V2CrFe (#225) by r2SCAN -> electrons per atom (filled shells, V 3d) 3.9, band centre from the Fermi level (filled shells, V 3d) -2.06 eV, electrons per atom (filled shells, Cr 3d) 5.3, band centre from the Fermi level (filled shells, Cr 3d) -1.94 eV, electrons per atom (filled shells, Fe 3d) 6.7, band centre from the Fermi level (filled shells, Fe 3d) -2.94 eV
PrPS (#62) by r2SCAN -> electrons per atom (filled shells, Pr 5d) 1.9, electrons per atom (filled shells, P 3p) 3.5, electrons per atom (filled shells, S 3p) 4.7, band centre from the valence band top (filled shells, S 3p) -2.61 eV